First-principles data

DFT-PBEsol run on Ca1 Ce1 O6 U1 (P3m1) finished: formation energy = -3.29 eV per atom
DFT (r2SCAN) run on tetragonal WO3 (P4/ncc) finished: formation energy = -2.31 eV per atom [measured: WO3 (P21/c): formation enthalpy -843.4 kJ/mol]
DFT (r2SCAN) run on Ni2 P2 Tl1 (I4/mmm) finished: formation energy = -0.28 eV per atom
r2SCAN+rVV10 run on SrAuN (C2/m) finished: formation energy = -0.56 eV per atom
r2SCAN+rVV10 run on Bi1 Br1 Cd1 O2 (Cmcm) finished: formation energy = -1.27 eV per atom
DFT (r2SCAN) run on Al1 Re1 Si1 (I4mm) finished: formation energy = -0.51 eV per atom
DFT (r2SCAN) run on C1 Si2 Th1 W2 (P4/mmm) finished: formation energy = -0.44 eV per atom
DFT (r2SCAN) run on GdMg2 (P63/mmc) finished: formation energy = -0.11 eV per atom
DFT (r2SCAN) run on C1 Cl2 Li1 Sc2 (P-3m1) finished: formation energy = -1.61 eV per atom
r2SCAN+rVV10 run on Ag1 Ba1 N1 (I4/mmm) finished: formation energy = -0.33 eV per atom
hybrid DFT (HSE06) run on Sm2Bi4O9 (P2) finished: formation energy = -1.93 eV per atom
r2SCAN+rVV10 run on Ba1 Cu2 Te2 (Pnma) finished: formation energy = -0.87 eV per atom